At the DFT-PBE level, CdZnO2 [P4/mmm] (remark: doubtful: it includes the strain energy of another functional's geometry) shows an enthalpy of formation of -1.01 eV per atom.

At the DFT-PBE level, ZrTaW [Imma, orthorhombic] (remark: doubtful: it includes the strain energy of another functional's geometry) shows an enthalpy of formation of 0.30 eV per atom.

At the MACE-MPA-0 (machine-learned potential) level, a 2D form of NbS2 (remark: doubtful: it includes the strain energy of another functional's geometry) shows an enthalpy of formation of -0.98 eV per atom.

At the optB88-vdW level, CoPtGeSi [P4mm, tetragonal] (remark: doubtful: it includes the strain energy of another functional's geometry) shows an enthalpy of formation of -0.18 eV per atom.

According to MACE-MPA-0 (machine-learned potential), Ba3SrSb2 [Immm, orthorhombic] has an enthalpy of formation of -0.86 eV per atom.

At the DFT-r2SCAN level, KTlPb2I6 [C2/m, monoclinic] (periodic 2/2 multilayer) shows an enthalpy of formation of -1.10 eV per atom.

According to DFT-PBE, Y2TlInO2Se2 [Pmm2, orthorhombic] (periodic 2/2 multilayer) has an enthalpy of formation of -1.64 eV per atom.

At the PBE+D3(BJ) level, ZnCdSeTe [P3m1, trigonal] (periodic 4/4 multilayer) (remark: doubtful: it includes the strain energy of another functional's geometry) shows an enthalpy of formation of -0.51 eV per atom.

At the DFT-PBEsol level, In2Al2AsSb3 [Pmm2] (remark: doubtful: it includes the strain energy of another functional's geometry) shows an enthalpy of formation of -0.13 eV per atom.

According to DFT-PBEsol, CoNiPtCu3 [P3m1, trigonal] (periodic 1/1 multilayer) has an enthalpy of formation of 0.03 eV per atom.

According to DFT-r2SCAN, HfSnGeSiO8 [Cmm2, orthorhombic] (periodic 1/1 multilayer) has an enthalpy of formation of -2.52 eV per atom.

According to DFT (LDA), HfZrS2Se2 [Pm, monoclinic] (remark: doubtful: it includes the strain energy of another functional's geometry) has an enthalpy of formation of -1.51 eV per atom.

At the PET-OMAD-S+D3(BJ) (machine-learned potential) level, a 2D form of Bi2SeTe2 shows an enthalpy of formation of -0.17 eV per atom.

At the DFT (LDA) level, HfTiN2 [P-3m1] (remark: doubtful: it includes the strain energy of another functional's geometry) shows an enthalpy of formation of -1.77 eV per atom.

At the MACE-MPA-0 (machine-learned potential) level, LiAlPBr [P63mc, hexagonal] shows an enthalpy of formation of -0.30 eV per atom.

According to WC, InGaSb2 [P3m1, trigonal] (periodic 3/3 multilayer) (remark: doubtful: it includes the strain energy of another functional's geometry) has an enthalpy of formation of -0.07 eV per atom.

At the DFT (LDA) level, YBiO2Cl2 [P21/m, monoclinic] (periodic 4/4 multilayer) shows an enthalpy of formation of -2.52 eV per atom.

At the PET-OMat-S+D3(BJ) (machine-learned potential) level, NaInSe2 [I-42d, tetragonal] shows an enthalpy of formation of -0.79 eV per atom.

At the SevenNet-l3i5 (machine-learned potential) level, TiClF [P63/mmc, hexagonal] shows an enthalpy of formation of -2.00 eV per atom.

At the DFT-PBE level, HfWO4 [P21, monoclinic] shows an enthalpy of formation of -2.52 eV per atom.

At the DFT-PBEsol level, TaSiC2 [P63mc, hexagonal] shows an enthalpy of formation of 0.09 eV per atom.

At the DFT-PBEsol level, PdPtTe2Se2 [P3m1, trigonal] (periodic 1/1 multilayer) shows an enthalpy of formation of -0.38 eV per atom.

According to DFT-PBEsol, Mn2FePdNi4 [P-4m2, tetragonal] (periodic 2/2 multilayer) has an enthalpy of formation of 0.01 eV per atom.

According to DFT-PBEsol, Al3PAs2 [Imm2, orthorhombic] has an enthalpy of formation of -0.48 eV per atom.

According to DFT-PBE, SnSiGe2 [P-4m2, tetragonal] has an enthalpy of formation of 0.07 eV per atom.

At the DFT (LDA) level, a 2D form of GaTe (remark: doubtful: it includes the strain energy of another functional's geometry) shows an enthalpy of formation of -0.26 eV per atom.

According to DFT (LDA), PdPtTe2 [P21/m, monoclinic] (remark: doubtful: it includes the strain energy of another functional's geometry) has an enthalpy of formation of -0.34 eV per atom.

At the DFT-r2SCAN level, Sn2TeS3 [C2, monoclinic] shows an enthalpy of formation of -0.34 eV per atom.

At the DFT-PBEsol level, LiGaO2 [P3m1, trigonal] shows an enthalpy of formation of -1.92 eV per atom.

According to PET-OMat-S (machine-learned potential), Fe2Co2NiPd [P3m1, trigonal] (periodic 1/1 multilayer) has an enthalpy of formation of 0.06 eV per atom.

According to DFT-PBE, YInAlN3 [P3m1, trigonal] (remark: doubtful: it includes the strain energy of another functional's geometry) has an enthalpy of formation of -0.69 eV per atom.

According to DFT-PBEsol, L10 NiPd (periodic 1/1 multilayer) has an enthalpy of formation of 0.04 eV per atom.